{"formula": "H on diamond (111) at −1% strain", "xc": "VASP (PBE)", "ΔE_graft [eV per site]": 0.000, "electron affinity χ [eV]": -0.958}